L12 FePt3 [Pm-3m] | r2SCAN+SOC (remark: not the ground state) | net moment 1.16 μB per atom [measured: FePt3 (disordered fcc, Fm-3m): saturation moment per atom 1 μB (disordered by cold working, low temperature)]
HfN3VZr [P-6m2] | DFT (r2SCAN) (remark: doubtful) | resistivity at 300 K 117.5 μΩ cm
AlCuNbRu [F-43m] | DFT (r2SCAN) (remark: without LO-TO splitting) | top optical phonon 287 cm⁻¹
CaSrZn [P4/nmm] | hybrid DFT (HSE06) | lowest optical phonon at the zone centre (negative if imaginary) 63.23 cm⁻¹
YSc4InN6 [P3m1] | DFT (PBEsol) | volume 11.9 Å³ per atom
PtCuAl4 [R-3m] | hybrid DFT (HSE06) | calculated band gap 0.00 eV
barium sulphite [P21/m], with the lattice vectors of BaSeO3 | HSE06+BSE | binding energy of the lowest direct exciton 1.388 eV | energy of the lowest bright exciton 4.548 eV | refractive index at 589 nm with excitons 1.811
InAl3N3As [Pm] | SevenNet-0 (machine-learned potential) | lowest optical phonon at the zone centre (negative if imaginary) 73.16 cm⁻¹
F2Fe2OPb2S2 [I4/mmm], under biaxial strain of -2% in the (001) plane | DFT-LDA | calculated band gap 0.00 eV
B2STa3 [P63/mmc] | DFT (PBEsol) | elastic constant C33 365.1 GPa | elastic constant C44 175.9 GPa | Poisson's ratio (Hill average) 0.241 | longitudinal speed of sound in a polycrystal 5.697 km/s | transverse speed of sound in a polycrystal 3.328 km/s | elastic Debye temperature 466.5 K
InRe [P6/mmm] | HISS | density of states within about 0.2 eV of the Fermi level 0.269 states/eV per atom | shear modulus (Hill average) 89.02 GPa | Young's modulus (Hill average) 229.4 GPa | elastic constant C11 380.7 GPa | elastic constant C12 165.5 GPa | elastic constant C13 59.88 GPa
Fe2MnNi [P4/mmm], P = 2.5 GPa | AM05 (remark: doubtful: it relaxed to a cell whose proportions differ from the given one's by over 8%) | calculated band gap 0.00 eV